Within PBE, HoTa$_4$C$_5$ (R$\bar{3}$m, #166) is found to have a shear modulus of 194 GPa and a tensile modulus of 471 GPa.